Calculated properties

formula  case  functional  remark  result
aqueous acid–base equilibrium [Ag(OH)(H2O)] ⇌ H⁺ + [Ag(OH)2]⁻  -  r2SCAN-D4/SMD//B3LYP-D4 with no outer waters and a literature proton hydration energy  the same calculation in ωB97M-V/SMD missed its lab check; the method's mean absolute error on like measurements is 4.0 log units  pKa at 25 °C 11.2
dissociation of [Cu(NH$_{2}$OH)(H$_{2}$O)$_{3}$]⁺ into [Cu(NH$_{2}$OH)(OH)], 2 H$_{2}$O and H⁺ in aqueous solution  ligand, in any protonation state: hydroxylamine  LC-ωPBE-D3(BJ)/SMD//B3LYP-D4 with no outer waters and a literature proton hydration energy  the same calculation in ωB97M-V/SMD missed its lab check; the method's mean absolute error on like measurements is 4.1 log units  pKa at 25 °C 6.5
dissociation of [BiF(H2O)7]²⁺ into [BiF(OH)(H2O)3]⁺, H⁺ and 3 H2O in water  -  PBE0-D3(BJ)/SMD//B3LYP-D4 with no outer waters and a literature proton hydration energy  the same calculation in ωB97M-V/SMD missed its lab check; the method's mean absolute error on like measurements is 4.1 log units  pKa at 25 °C -1.0
aqueous equilibrium [MnF3(H2O)3]⁻ ⇌ [MnF3(OH)]²⁻ + 2 H2O + H⁺  -  ωB97M-V/SMD//B3LYP-D4 with no outer waters and a literature proton hydration energy  this method missed its lab check; the method's mean absolute error on like measurements is 4.1 log units  pKa at 25 °C 9.9; standard Gibbs energy of reaction at 25 °C 56.6 kJ/mol
aqueous equilibrium C2H5O7P2³⁻ ⇌ C2H4O7P2⁴⁻ + H⁺  ligand, in any protonation state: 1-hydroxyethane-1,1-diphosphonate  r2SCAN-D4/SMD//B3LYP-D4 with 12 explicit outer waters  the method's mean absolute error on like measurements is 2.0 log units  pKa at 25 °C 10.5
H⁺ release from C$_{2}$H$_{2}$O$_{4}$ forming C$_{2}$HO$_{4}$⁻ in aqueous medium  ligand, in any protonation state: oxalate  r2SCAN-D4/SMD//B3LYP-D4 with no outer waters and a literature proton hydration energy  the same calculation in ωB97M-V/SMD missed its lab check; the method's mean absolute error on like measurements is 3.4 log units  pKa at 25 °C -0.6
aqueous-phase deprotonation reaction [Ga(C$_{2}$H$_{3}$O$_{2}$)(H$_{2}$O)$_{5}$]²⁺ → [Ga(C$_{2}$H$_{3}$O$_{2}$)(OH)(H$_{2}$O)$_{4}$]⁺ + H⁺  ligand, in any protonation state: acetate  PBE0-D3(BJ)/SMD//B3LYP-D4 with no outer waters and a literature proton hydration energy  the same calculation in ωB97M-V/SMD missed its lab check; the method's mean absolute error on like measurements is 4.1 log units  pKa at 25 °C 0.8
the aqueous equilibrium [NiF(H2O)5]⁺ ⇌ [NiF(OH)(H2O)4] + H⁺  -  PBE0-D3(BJ)/SMD//B3LYP-D4 with 12 explicit outer waters  the same calculation in ωB97M-V/SMD missed its lab check; the method's mean absolute error on like measurements is 2.2 log units  pKa at 25 °C 9.8
the aqueous equilibrium [Si(C2H4NO2)(OH)3] + H2O ⇌ [Si(C2H4NO2)(OH)4]⁻ + H⁺  ligand, in any protonation state: glycinate  ωB97M-V/SMD//B3LYP-D4 with no outer waters and a literature proton hydration energy  this method missed its lab check; the method's mean absolute error on like measurements is 4.1 log units  pKa at 25 °C 8.2; standard Gibbs energy of reaction at 25 °C 46.8 kJ/mol
aqueous-phase deprotonation reaction [Mn(OH)(H$_{2}$O)$_{5}$]²⁺ → [Mn(OH)$_{2}$(H$_{2}$O)$_{4}$]⁺ + H⁺  -  ωB97M-V/C-PCM//B3LYP-D4 with no outer waters and a literature proton hydration energy  the same calculation in ωB97M-V/SMD missed its lab check  pKa at 25 °C -5.9
H⁺ release from C$_{6}$H$_{13}$NO$_{4}$ forming C$_{6}$H$_{12}$NO$_{4}$⁻ in aqueous medium  ligand, in any protonation state: bicinate  ωB97M-V/SMD//B3LYP-D4 with 12 explicit outer waters plus a DLPNO-CCSD(T) correction found without them  the method's mean absolute error on like measurements is 1.0 log units  pKa at 25 °C 10.7
the aqueous equilibrium [MoO2(C2H4NO2)(OH)(H2O)] ⇌ [MoO3(C2H4NO2)(H2O)]⁻ + H⁺  ligand, in any protonation state: glycinate  ωB97M-V/SMD//B3LYP-D4 with 12 explicit outer waters plus a DLPNO-CCSD(T) correction found without them  the same calculation in ωB97M-V/SMD missed its lab check; the method's mean absolute error on like measurements is 1.9 log units  pKa at 25 °C 0.3
acid dissociation [Cu(C$_{6}$H$_{4}$O$_{2}$)(H$_{2}$O)$_{2}$] ⇌ [Cu(C$_{6}$H$_{4}$O$_{2}$)(OH)(H$_{2}$O)]⁻ + H⁺ in water  ligand, in any protonation state: catecholate  PBE0-D3(BJ)/SMD//B3LYP-D4 with 12 explicit outer waters  the same calculation in ωB97M-V/SMD missed its lab check; the method's mean absolute error on like measurements is 2.2 log units; a ligand is largely a radical, so the oxidation state is only formal  pKa at 25 °C 1.9
H⁺ release from aqueous [Cu(C$_{2}$H$_{8}$N$_{2}$)(H$_{2}$O)]⁺ to form dissolved [Cu(C$_{2}$H$_{8}$N$_{2}$)(OH)]  ligand, in any protonation state: ethylenediamine  ωB97M-V/SMD//B3LYP-D4 with 12 explicit outer waters plus a DLPNO-CCSD(T) correction found without them  the same calculation in ωB97M-V/SMD missed its lab check; the method's mean absolute error on like measurements is 1.9 log units  pKa at 25 °C 7.1
[Zn(C$_{2}$H$_{3}$O$_{2}$)(H$_{2}$O)$_{5}$]⁺ = [Zn(C$_{2}$H$_{3}$O$_{2}$)(OH)(H$_{2}$O)$_{3}$] + H$_{2}$O + H⁺ (aqueous)  ligand, in any protonation state: acetate  LC-ωPBE-D3(BJ)/SMD//B3LYP-D4 with no outer waters and a literature proton hydration energy  the same calculation in ωB97M-V/SMD missed its lab check; the method's mean absolute error on like measurements is 4.1 log units  pKa at 25 °C 9.8
[Co(CH$_{2}$N$_{5}$)(H$_{2}$O)$_{5}$]⁺ = [Co(CH$_{2}$N$_{5}$)(OH)(H$_{2}$O)$_{3}$] + H$_{2}$O + H⁺ (aqueous)  ligand, in any protonation state: 5-aminotetrazolate  r2SCAN-D4/SMD//B3LYP-D4 with 12 explicit outer waters  the same calculation in ωB97M-V/SMD missed its lab check; the method's mean absolute error on like measurements is 2.6 log units  pKa at 25 °C 8.9
aqueous-phase deprotonation reaction [Mn(C$_{2}$H$_{3}$N$_{3}$)(H$_{2}$O)$_{5}$]²⁺ → [Mn(C$_{2}$H$_{2}$N$_{3}$)(H$_{2}$O)$_{5}$]⁺ + H⁺  ligand, in any protonation state: 1,2,4-triazole  ωB97M-V/SMD//B3LYP-D4 with no outer waters and a literature proton hydration energy  this method missed its lab check; the method's mean absolute error on like measurements is 4.1 log units  pKa at 25 °C 5.1; standard Gibbs energy of reaction at 25 °C 29.3 kJ/mol
OsO$_{4}$(aq) + H$_{2}$O = OsO$_{4}$(OH)⁻ + H⁺  -  PBE0-D3(BJ)/SMD//B3LYP-D4 with 12 explicit outer waters  the same calculation in ωB97M-V/SMD missed its lab check; the method's mean absolute error on like measurements is 2.2 log units; a relaxation didn't converge  pKa at 25 °C 11.1
aqueous-phase deprotonation reaction [AlCl(H2O)5]²⁺ → [AlCl(OH)(H2O)4]⁺ + H⁺  -  PBE0-D3(BJ)/SMD//B3LYP-D4 with no outer waters and a literature proton hydration energy  the same calculation in ωB97M-V/SMD missed its lab check; the method's mean absolute error on like measurements is 4.1 log units  pKa at 25 °C 0.9
aqueous deprotonation reaction [RuF2(H2O)4]⁺ → [RuF2(OH)(H2O)3] + H⁺  -  LC-ωPBE-D3(BJ)/SMD//B3LYP-D4 with no outer waters and a literature proton hydration energy  the same calculation in ωB97M-V/SMD missed its lab check; the method's mean absolute error on like measurements is 4.1 log units  pKa at 25 °C 4.8
aqueous-phase conversion of [WOF$_{5}$]⁻ to [WOF$_{5}$(OH)]²⁻ that consumes H$_{2}$O and liberates H⁺  -  r2SCAN-D4/SMD//B3LYP-D4 with no outer waters and a literature proton hydration energy  the same calculation in ωB97M-V/SMD missed its lab check; the method's mean absolute error on like measurements is 4.0 log units  pKa at 25 °C 12.1
[Al(OH)$_{3}$(H$_{2}$O)$_{2}$] = [Al(OH)$_{4}$]⁻ + H$_{2}$O + H⁺ in water  -  r2SCAN-D4/SMD//B3LYP-D4 with 12 explicit outer waters  the same calculation in ωB97M-V/SMD missed its lab check; the method's mean absolute error on like measurements is 2.6 log units  pKa at 25 °C 4.5
[Ga(OH)$_{3}$(H$_{2}$O)$_{2}$] = [Ga(OH)$_{4}$]⁻ + H$_{2}$O + H⁺ in water  -  r2SCAN-D4/SMD//B3LYP-D4 with no outer waters and a literature proton hydration energy  the same calculation in ωB97M-V/SMD missed its lab check; the method's mean absolute error on like measurements is 4.0 log units  pKa at 25 °C 3.2
aqueous-phase deprotonation reaction [Au(OH)(H$_{2}$O)$_{3}$]²⁺ → [Au(OH)$_{2}$(H$_{2}$O)$_{2}$]⁺ + H⁺  -  ωB97M-V/SMD//B3LYP-D4 with 12 explicit outer waters  this method missed its lab check; the method's mean absolute error on like measurements is 1.6 log units  pKa at 25 °C -2.1; standard Gibbs energy of reaction at 25 °C -12.2 kJ/mol